DFT results

Q: What does harmonic transition-state theory on RPBE//rev-vdW-DF2 give for the reaction Ru(cymene)(tmm)* → Ru(cymene)* + tmm* on Ru(0001) precovered with 7.5 CO per nm² (1.59 nm² cell, cymene: p-cymene, tmm: trimethylenemethane) (remark: the path may rise further; any barrier to entering the layer is left out; only an estimate, as no saddle converged; may be too fast, as any rise to the separated fragments isn't counted)?
A: The log10(s_r) at 300 °C, with s_r the reactive sticking coefficient without blocking by the layer is -35.3.

Q: What does harmonic transition-state theory on rev-vdW-DF2 give for the reaction Ir(EtCp)(cod)* → Ir(cyclo[CCH2CH2CHCHCH2CH2CH])(EtCp)* + H* on Ir(211) precovered with 7.7 CO per nm² (1.82 nm² cell, cod: 1,5-cyclooctadiene) (remark: this method missed its lab check on clean surfaces' barriers; the barrier may be too high, as the path starts above the reactants' lowest state; any barrier to entering the layer is left out; may be too fast, as any rise to the separated fragments isn't counted)?
A: The log10(s_r) at 300 °C, with s_r the reactive sticking coefficient without blocking by the layer is -5.3.

Q: What does harmonic transition-state theory on RPBE//rev-vdW-DF2 give for the reaction BH3* → BH2* + H* on Mo(110) precovered with 2.3 acac per nm² (1.75 nm² cell, acac: acetylacetonate) (remark: the layer has a lower arrangement that the search missed; the barrier may be too high, as the path starts above the reactants' lowest state; any barrier to entering the layer is left out)?
A: The log10(s_r) at 300 °C, with s_r the reactive sticking coefficient without blocking by the layer is 0.0.

Q: What does harmonic transition-state theory on RPBE//rev-vdW-DF2 give for the reaction Rh(cod)(Cp)* → Rh(cod)* + (Cp)* on Rh(211) precovered with 1.1 (Cp) per nm² (1.78 nm² cell, cod: 1,5-cyclooctadiene) (remark: may be too fast, as any rise to the separated fragments isn't counted)?
A: The log10(s_r) at 300 °C, with s_r the reactive sticking coefficient without blocking by the layer is -18.5.